amorphous WO3 with 4.1 OH per nm² (a model of tungsten's native oxide), dichlorobis(cyclopentadienyl)hafnium adsorbed, 1.46 nm² cell
functional: transition-state theory on optB88-vdW//r²SCAN+rVV10
remark: not checked against measurements; one patch of a glass that a learned potential made
Arrhenius desorption activation energy of the intact molecule at 250 °C: 1.07 eV
log10 of the first-order rate constant for molecular desorption in s⁻¹ at 150 °C: 5.1
log10 of the first-order rate constant for molecular desorption in s⁻¹ at 250 °C: 7.6
log10 of the first-order rate constant for molecular desorption in s⁻¹ at 350 °C: 9.2
log10 of the first-order rate constant for molecular desorption in s⁻¹ at 450 °C: 10.4

random bcc Mo0.5Ti0.5 alloy
functional: DFT (r2SCAN)
remark: this method probably overstates the magnetism
a0: 3.176 Å
mean nearest-neighbour Mo-Mo distance: 2.714 Å
mean Mo-Ti bond length: 2.739 Å
mean nearest-neighbour Ti-Ti distance: 2.827 Å

Au2Be (I4/mmm, No. 139)
functional: PBEsol + Boltzmann transport
remark: the same calculation in r2SCAN missed its lab check
electron mean free path in the a direction at 295 K, as the ρλ product over the electron-phonon resistivity: 12.8 nm
EMFP at 295 K, ∥ c (ρλ product / phonon-limited resistivity): 12.6 nm
current-weighted electron mean free path along the a axis at 295 K: 13.7 nm
current-weighted average electronic mean free path in the c direction at 295 K: 12.8 nm

amorphous Ga-Zn mixed oxide with a molar Ga-to-Zn ratio of 1:5, Zn atom (bonded to 4 O; 3.64 Å from the defect) at interstitial H (charge -1; as H on metal; nearest metals Zn at 1.6 Å, Zn at 1.7 Å, Zn at 2.2 Å, Zn at 2.8 Å and Zn at 3.2 Å)
functional: DFT (r2SCAN)
remark: such values missed their lab check; a learned potential made the glass; usually not the lowest form at this charge; includes a lasting rearrangement of the glass
zinc-67 quadrupolar coupling C_Q: -13.1 MHz
electric-field-gradient (EFG) asymmetry η: 0.42

an O dangling bond (backed by two Al) near the interface of amorphous Al2O3 on monolayer MoS2, 2.0 Å into the amorphous Al2O3 from interface 2
functional: HISS
remark: one site in one model; the defect moves or rebonds away from this site; the same calculation in HSE06 missed its lab check
ε(+1/0) − E_VBM (monolayer MoS2): 0.38 eV

bare W(110), ordered monolayer of the carboxylic acid C11H5F17O2 (R-COOH → RCOO* + ½ H2, R = 1H,1H,2H,2H-perfluorodecyl), 3.54 molecules per nm², 1 per cell
functional: BEEF-vdW on rev-vdW-DF2 geometries
remark: this kind of calculation missed its lab check; such changes were mostly too negative; a carboxylate has bent over, and binds through its carbon too
coating-induced work function change: 0.93 eV

dissociation of MoO(OH)N* into MoON* and OH* on Mo/N-terminated β-Mo2N(001)
functional: RPBE//rev-vdW-DF2
activation energy (Ea) relative to the adsorbed reactant state: 1.34 eV

Li adatom on free-standing 1T-phase PtSe2 monolayer with a single Pt monovacancy
functional: RPBE on r²SCAN+rVV10 geometries
remark: the same calculation in r2SCAN+rVV10 missed its lab check
saddle-point energy for permeation relative to the free atom: -1.46 eV
transition-state energy for passing through the sheet, relative to an adatom on the pristine sheet: 0.25 eV

reaction Ti(N(CH3)2)3Cp(g) + 2 SiHCl3(g) + 3 H2(g) → TiSi2(s) + 3 CH3NCH2(g) + 5/2 C2H4(g) + 6 HCl(g)
functional: ωB97M(2) with measured sublimation enthalpies and rev-vdW-DF2's formation energy of the solid
remark: the same calculation in ωB97M-V missed its lab check
ΔH_298K for the reaction: 8.09 eV

adlayer of dmbd on Ru(10-15), 1.35 nm² cell, dmbd: 2,3-dimethylbutadiene
functional: RPBE//rev-vdW-DF2
remark: not checked against measurements; a forced packing, past saturation
mean energy of adsorption per adsorbed species at 3.7 nm⁻² (more negative = stronger binding, zero = unbound): 0.44 eV

low quartz (silica), fluorine-phosphorus pair (F_O–P_Si), charge -1, spin 1/2, about C1 symmetry, nucleus: Si with 3 O at 1.67 to 1.71 Å, 1 F at 1.69 Å and 1 P at 2.47 Å, 2.47 Å from the atom with the most spin
functional: PBEsol on HSE06 geometries
remark: this charge is never the stable one; the isotropic part lacks core polarization
isotropic hyperfine constant a(²⁹Si): -529 MHz
anisotropic part b of the silicon-29 hyperfine interaction (where A∥ = a + 2b): -23.8 MHz

gaseous COS, name: carbonyl sulfide
functional: ωB97M-V without VV10//ωB97X-D3(BJ)
remark: not checked against measurements
orientationally averaged static electronic polarizability: 5.12 Å3

am-Al2O3 with a surface F concentration of 7.2 at./nm², N atom (bonded to 2 H and N) of intact adsorbed N2H4, θ = 0.90 nm⁻²
functional: r²SCAN on r²SCAN+rVV10 geometries
remark: one small patch, and a learned potential made the glass; the surface is metastable, as it has a lower form
ground-state QTAIM charge of N: -0.77 e
Bader atomic charge q(N) in the core-hole final state, hole charge counted: -0.98 e
number of electrons gained by the adsorbate on core-hole formation from Bader analysis, which overestimates the charge transfer: 0.09

the gas-phase dissociative ionization e⁻ + GeH2(AsH3) → GeH(AsH3) + H⁺ + 2 e⁻
functional: r²SCAN-D4//ωB97X-D3(BJ)
remark: not checked against measurements
thermochemical reaction threshold ΔE(0 K): 16.45 eV

m-hafnium oxide, interstitial cobalt atom, N↑ − N↓ equivalent to 2 μB at q = +1 and 1 μB at q = 0, higher-lying local minimum at q = +1
functional: HISS
remark: such barriers missed their lab check, and real ones can be far lower
classical barrier to electron trapping by the defect in charge state +1, from configuration-coordinate curves: 0.01 eV
Marcus activation energy for electron capture by the defect in charge state +1: 0.00 eV

amorphous mixed oxide of indium, gallium and zinc in the atomic proportions 10:1:1, In atom (bonded to 6 O at 2.09 to 2.26 Å), non-defective cell, melt-quench realization 2
functional: DFT (r2SCAN)
remark: such values missed their lab check, which had only other elements; a learned potential made the glass
¹¹⁵In NQCC (C_Q): 194 MHz
electric-field-gradient (EFG) asymmetry η: 0.47